Computed values

titanium in gold / r²SCAN / slope of the stacking-fault energy: 2.004 mJ/m² per at.% / stacking-fault energy of the pure metal: 32.428 mJ/m² / volume added per dissolved atom: -1.593 Å³